DFT (r2SCAN) predicts that an AlP(111) slab (F-43m, no. 216) (relaxed 1×1 slab with Al and P terminations, thickness 19.0 Å, interlayer spacing at the cut 2.37 Å, outermost Al of the Al-terminated surface) (remark: may depend on the slab's thickness) has an outward displacement from the bulk site of -0.08 Å, a lateral displacement from the bulk site of 0.00 Å, a Bader charge of 1.68 e, a shortest Al-P distance of 2.339 Å and an atomic magnetic moment of 0.14 μB.

vdW-DF2 predicts that Mo(CO)6 adsorbed on bare TiN(111), ending in Ti (coverage 1.08 per nm², intact) (remark: the same calculation in r2SCAN+rVV10 missed its lab check) has an adsorption energy (negative if bound) of -7.17 eV.

DFT (r2SCAN) predicts that an O atom (bonded to 3 In; 3.65 Å from the defect) at an O vacancy with one H 2.6 Å away (charge -1; as H on metal; the missing O was bonded to 3 In; the metals nearest to the vacant site are In at 1.9 Å, In at 2.2 Å, In at 2.3 Å, In at 2.9 Å and Zn at 3.2 Å) in amorphous In-Ga-Zn oxide (In:Ga:Zn = 10:1:1) (remark: not checked against measurements; a learned potential made the glass; it may ionize in a larger cell; metals trap two of the electrons, and in HSE06 such forms are almost never as stable as charge +1; without the cell's charged background, about 0.2 eV higher per unit of positive charge; with the core hole its sign may differ) has an initial-state O 1s binding-energy shift (relative to its element's mean in the defect-free film) of -0.16 eV and an initial-state O 1s binding-energy shift (relative to the same atom without the defect) of -0.04 eV.

r2SCAN on r2SCAN+rVV10 geometries predicts that the reaction P=O + HCl → P(Cl)-OH of one molecule with one P=O bond in borophosphosilicate glass (Si28B6P4O75, B:P:Si = 3:2:14) (at one representative 1.45 Å bond, attacked P with P–O bond lengths of 1.45, 1.56, 1.56 and 1.58 Å, double-bonded O bound to 1 P) (remark: barely checked against measurements; the glass is a bond-switching model; probably about 0.2 eV too low, to judge by coupled cluster on molecules) has an activation barrier (from the molecule's lowest state beside the bond) of 1.27 eV.

HSE06 ΔSCF on r2SCAN+rVV10 geometries gives a C atom (in C10H24N3O3W; bonded to 3 H and N) of the adsorbed product of the step O-W(NtBu)2(NMe2)* + O3 → O-W(NtBu)2(NMeCH2-OOOH)* (earlier: W(NtBu)2(NMe2)2 binds at O-H and loses NMe2 as HNMe2) on (101) surface of α-cristobalite SiO2 with a single-silanol density of 4.9 nm⁻² (coverage 0.61 × 10¹⁴ cm⁻²) (remark: not checked against measurements; the product may have lower forms) a core-level C 1s binding-energy shift (relative to C bonded to 3 H and N in gaseous W(NtBu)2(NMe2)2) of 0.38 eV.

r2SCAN+rVV10 on rev-vdW-DF2 geometries gives an ordered monolayer of the amine C8H19N (R-NH2 → RNH2*, R = octyl) on clean Nb(110) (areal density 5.21 nm⁻², 2-molecule supercell) (remark: not checked against measurements) a reaction energy per molecule (from the uncoated surface and the gas, negative if favourable) of -1.50 eV and a work function of the uncoated surface of 4.67 eV.

HSE06-D3(BJ)//r2SCAN+rVV10 gives the etch step Cl2(g) → Cl (on 1 Ga) + Cl (on 1 Sb) (Cl2 breaking its Cl-Cl bond) on bare GaSb(110) slab (supercell cross-section 1.58 nm²) (remark: its k-points omit Γ, so the gap may be too wide) a calculated gap of the thin slab with its surface states (before the step) of 1.67 eV, a highest occupied level of the slab (before the step, relative to vacuum) of -5.24 eV, a lowest unoccupied level of the slab (before the step, relative to vacuum) of -3.57 eV and a calculated gap of the thin slab with its surface states (with the products adsorbed) of 1.57 eV.

DD-r2SCAN + one-dimensional multiphonon theory with HSE06 coupling predicts that the Li–vacancy complex (Li(Ga)–Va(O)) in monoclinic Ga2O3 (4 O around the Ga site (mean 1.84 Å) and 3 Ga around the O site (mean 1.91 Å), M = 1 μ_B for charge +1, 0 μ_B for charge 0) (remark: other routes probably dominate; such values missed their lab check badly, and real capture can be far faster) has a direct multiphonon capture cross-section at 300 K (electron capture at charge +1) of 2.7e-24 cm².

r2SCAN+rVV10//rev-vdW-DF2 gives the reaction SiHCl3* → SiHCl2* + Cl* on Ni/Si-terminated NiSi(111) precovered with 1.7 CH2CHCH2 per nm² (1.16 nm² cell) (remark: the same calculation in rev-vdW-DF2 missed its lab check on clean surfaces' barriers; any barrier to entering the layer is left out; the saddle is mainly another motion than the bond's breaking) an energy of the transition state relative to the gas-phase reactant of -0.30 eV.

detailed balance with unit sticking on RPBE//rev-vdW-DF2 gives CH3 adsorbed on Rh(100) (remark: the same calculation in rev-vdW-DF2 missed its lab check on binding energies) a log10 of the desorption rate constant in s⁻¹ (200 °C) of 0.2, a log10 of the desorption rate constant in s⁻¹ (300 °C) of 3.0 and a log10 of the desorption rate constant in s⁻¹ (400 °C) of 4.9.

hybrid DFT (HSE06) predicts that an N vacancy near the heterointerface of Al0.5Ga0.5N grown pseudomorphically on GaN(0001) (in Al0.5Ga0.5N, 6.1 Å from interface 1 (GaN (0001), Ga face, against Al0.5Ga0.5N), 2 Al + 2 Ga neighbours) (remark: one site in one model; one charge is only metastable; this method missed its lab check; includes rebonding) has a vertical level above valence band of GaN (charge -1 to 0) of 2.75 eV, a relaxation energy after the vertical transition (charge -1 to 0) of 0.81 eV and a mass-weighted displacement ΔQ between the charge states (0/-1) of 4.7 amu^½ Å.

HSE06-D3(BJ)//r2SCAN+rVV10 predicts that the ligand transfer F* + Hhfac → hfac* + HF, which hands hfac to a top Al atom (originally bonded to 5 F) on (11-20) face of alpha-AlF3 (1.39 nm^2 surface supercell) (remark: not checked against measurements; includes a rearrangement after desorption) has a desorption energy of the gaseous product of -0.56 eV.

hybrid DFT (HSE06) gives Ag on the Ti site (Ag(Ti)) in rutile TiO2 (charge -2, spin 1/2, about C2h symmetry, nucleus: O with 2 Ti at 1.87 to 1.92 Å and 1 Ag at 2.10 Å, 2.1 Å from the atom with the most spin, mean of 2 alike) an isotropic ¹⁷O hyperfine coupling a of -55.3 MHz, an axial ¹⁷O hyperfine coupling b (A∥ = a + 2b) of -21.6 MHz, a quadrupole coupling eQVzz/h of ¹⁷O of -3.58 MHz, a field-gradient asymmetry η of 0.76, a net spin on the atom (in its Voronoi cell) of 0.132 electrons and a net s spin on the atom (in its PAW sphere) of 0.007 electrons.

optB86b-vdW predicts that a bilayer of ZrSSe (S-Zr-Se from the bottom) on ZrSe2 in AbC AbC stacking (sites lettered from the bottom, anions in capitals, strained to a common lattice) (remark: not checked against measurements) has a calculated band gap of 0.27 eV.

RPBE ΔSCF on r2SCAN+rVV10 geometries predicts that a C atom (bonded to H, O and 2 C) of intact adsorbed iPrOH on clean Al(111) (coverage 0.91 × 10¹⁴ cm⁻²) (remark: its lab check passed, but had no case like this; the hole is probably overscreened in this small cell) has a core-level C 1s binding energy (from the Fermi level, calibrated to one measured line) of 287.33 eV.

ωB97M-V//ωB97X-D3(BJ) predicts that the gas-phase abstraction Sc(Me-amd)3 + CH3 → Sc(CH3NC(CH2)NCH3)(Me-amd)2 + CH4 (Me-amd: N,N'-dimethylacetamidinate) has a Eckart tunneling factor at the highest transition state (100 °C) of 9.6, a Eckart tunneling factor at the highest transition state (200 °C) of 3.8, a Eckart tunneling factor at the highest transition state (300 °C) of 2.4 and a Eckart tunneling factor at the highest transition state (400 °C) of 1.9.

PBEsol on HSE06 geometries gives the As–B complex (As(Si)–B(C)) in 4H-SiC (P63mc, no. 186) (4H polytype, charge +1, spin 1/2, on the quasi-cubic site of C and the quasi-cubic site of Si, about C1 symmetry, nucleus: B with 3 Si at 1.93 to 2.00 Å and 1 As at 1.94 Å, part of the defect and with the most spin) (remark: probably depends on the cell's size) an isotropic ¹¹B hyperfine coupling a of 7.11 MHz, an axial ¹¹B hyperfine coupling b (A∥ = a + 2b) of 13.7 MHz, a quadrupole coupling eQVzz/h of ¹¹B of -1.22 MHz and a net spin on the atom (in its Voronoi cell) of 0.192 electrons.

ωB97X-D3(BJ) gives gaseous YH(tBu)2⁺ (doublet, rearranged, cation of: bis(tert-butyl)hydridoyttrium) a zero-point energy of 6.643 eV.

DFT (r2SCAN) gives the vacancy–H complex (Va(Se)–H(i)) in 2H-WSe2 (2H polytype, at the measured lattice, charge 0, Cs symmetry, atom: the defect's H, with 2 W as neighbours) a bond angle W-H-W of 107 degrees.

HSE06-D3(BJ)//r2SCAN+rVV10 with a CCSD(T) cluster correction gives the etch step (*N)2SiF2 + HF(g) → (*N)SiF3 + *NH (HF breaking the Si-N back bond; once the site has reacted with 1 HF) on a-Si3N4 with 4.3 NH2/nm² and 4.3 NH/nm² (reacting Si: initial d(Si-F) = 1.59, 1.61 Å, d(Si-N) = 1.73, 1.75 Å, 1.73 Å bond broken, 1.16 nm² supercell) (remark: r2SCAN+rVV10 missed its lab check on barriers; a proton is already shared or passed in the adsorbed state; its edge-sharing tetrahedra may be unusually reactive; one patch of a glass that a learned potential made; one site of one small amorphous model; the surface is metastable, as it has a lower form) an activation barrier (from the adsorbed state) of 1.53 eV.

RPBE//rev-vdW-DF2 gives the reaction Al(CH3CH(CH2)CH3)(dmap)* → Al(dmap)* + CH3CH(CH2)CH3* on Al-terminated NiAl(100) (dmap: 1-dimethylamino-2-propoxide) (remark: the saddle has no imaginary mode on a rigid slab) an activation barrier from the adsorbed reactant of 0.70 eV.

PBEsol on HSE06 geometries predicts that interstitial Ni (Ni(i)) in sapphire (Al2O3) (charge +1, spin 1/2, about Ci symmetry, nucleus: Ni with 6 O at 2.01 to 2.13 Å and 2 Al at 2.18 Å, part of the defect and with the most spin) (remark: not checked against measurements) has a quadrupole coupling eQVzz/h of ⁶¹Ni of -80.6 MHz.

RPBE on r2SCAN geometries gives bismuth interstitial in amorphous W4N (largest interstitial voids as initial sites, relaxed, arithmetic mean over sites) (remark: the same calculation in r2SCAN missed its lab check; a learned potential made the glass; the glass settled further at some sites; single hops understate the barrier to diffusion) a barrier of the easiest single hop of 1.88 eV and a solution energy at the easiest hop's saddle (against bulk Bi) of 5.14 eV.

DD-r2SCAN gives Cr on In's site in zinc-blende InP (F-43m) (in its lowest form at each charge) a transition level above valence band (+1/0) of 0.36 eV, a pressure coefficient of the transition level's height above the valence band (+1/0) of 4 meV/GPa and a pressure coefficient of the transition level's depth below the conduction band (+1/0) of 83 meV/GPa. As measured, InP (F-43m) has a defect level above the valence band of 0.56 eV (for Cr, donor, Cr4+/Cr3+, temperature-dependent Hall effect).

r2SCAN+rVV10 gives a C atom (bonded to 3 H and C; C-C 1.54 Å) of intact adsorbed ZnEt2 on F-terminated monoclinic HfO2(001) (7.6 bridging F/nm²) (coverage 0.95 × 10¹⁴ cm⁻²) (remark: one of several forms of this termination; the surface is metastable, as it has a lower form) a bond length C-H of 1.09 Å and a height above the adsorbate-free surface's top heavy atom of 2.2 Å.

RPBE gives O diffusion along the coincidence interface of Cu(111) with Ti(0001) (matched at 4:3 surface cells, rotated by 30°, Ti strained by -0.6% and -0.6%) (remark: the same calculation in r2SCAN missed its lab check; an idealized interface; the defect probably lies lower away from the interface; a lower state lies just beyond the searched zone) an energy of the interstitial O above the most stable state of O there of 0.00 eV.

r2SCAN ΔSCF predicts that a Zn atom (neighbours O at 1.94, 1.95 and 2.02 Å; H at 1.77 Å; nearest metal Zn at 2.70 Å; 1.77 Å from the defect) at an O vacancy holding one H (charge +1; as H on metal; the missing O was bonded to 4 Zn; nearest metals Zn at 1.9 Å, Zn at 1.9 Å, Zn at 2.1 Å, Zn at 2.6 Å and Zn at 3.2 Å) in amorphous In-Zn oxide (In:Zn = 1:5) (remark: not checked against measurements; a learned potential made the glass; without the cell's charged background, about 0.2 eV higher per unit of positive charge) has a core-level Zn 2p binding-energy shift (relative to its element's mean in the defect-free film) of 0.67 eV.

PBE0-D3(BJ) on r2SCAN+rVV10 geometries predicts that one triplet O2 molecule in vitreous Y2O3 (lowest-energy interstitial site of one cell, centre 1.74 Å from the nearest pristine host atom, shortest nonbonded contact O···O 2.43 Å) (remark: not checked against measurements; a learned potential made the glass; bonds of the glass change; the search can miss sites where the gas takes an electron or reacts; the gas is partly an ion, which semilocal DFT favours) has a solution energy (from the free gas, negative if bound) of 0.80 eV.

PBE0-D3(BJ)//ωB97X-D3(BJ) gives the protonolysis channel of the gas-phase RuCl4 + HN(CH3)2 reaction leading to Ru(N(CH3)2)Cl3 + HCl (remark: the same calculation in ωB97M-V missed its lab check on activation energies; a ground state's spin is unsure) an activation enthalpy at 298 K (from separated reactants, singlet path) of 6.7 kJ/mol.

PBE0-D3(BJ)/SMD//B3LYP-D4 predicts that the aqueous oxidation of the Ge-Ge bond of Ge(GeH3)3-GeH3 (a cluster model of germanium) by ClO⁻ (3 further explicit waters, etchant at 1 mol/L, one-step oxidation) (remark: this method missed its lab check; the change with temperature is unreliable; only the oxidant's O transfer was searched, and its Cl transfer may be much faster; ωB97M-V's barriers for Ge and SiGe are far above those from measured etch rates) has a log10 of the Eyring rate per bond in s⁻¹ (80 °C, 1 mol/L of etchant) of -3.7.

harmonic transition-state theory on optB88-vdW//rev-vdW-DF2 predicts that the dissociation step *CCCH(O)O → *HCOO + *C2 on the (100) facet of Ir (remark: the same calculation in rev-vdW-DF2 missed its lab check on barriers) has a log10 of the forward rate constant in s⁻¹ (200 °C) of 10.6, a log10 of the forward rate constant in s⁻¹ (300 °C) of 11.2, a log10 of the forward rate constant in s⁻¹ (400 °C) of 11.6 and a log10 of the backward rate constant in s⁻¹ (300 °C, per site at unit coverages) of 2.2.

rev-vdW-DF2 gives Ir(Me-amd)(CO) adsorbed on Si-terminated IrSi(011) (axes b < a < c) precovered with 15.3 Si per nm² (1.57 nm² cell, Me-amd: N,N'-dimethylacetamidinate) (remark: the surface itself rearranges; the layer is metastable) a net Bader charge on the adsorbate of -1.32 e, a work function change on adsorption of -0.72 eV and a highest harmonic wavenumber of the adsorbate of 3081 cm-1.